First-principles data

r2SCAN+U+rVV10 run on AgFeO(SeO₃) (#2) finished: D_calc = 5.19 g/cc
r2SCAN+rVV10 run on cadmium(II) telluride (CdTe) (#204) finished: D_calc = 2.08 g/cc, decomposition energy (negative if stable) = 545 meV/atom, cohesive energy = 1.89 eV atom⁻¹; vs measured: CdTe (F-43m): density = 5.85 g/cm³ (300 K), cohesive energy = 2.2 eV per atom
optB86b-vdW run on TiAg₂ (#191) finished: D_calc = 8.67 g/cc, D(E_F) = 0.836 per eV per atom
r2SCAN+rVV10 run on LaY2P3 (P-3m1) finished: D_calc = 4.66 g/cc, decomposition energy (negative if stable) = 16 meV/atom, cohesive energy = 5.77 eV atom⁻¹, D(E_F) = 0.07 per eV per atom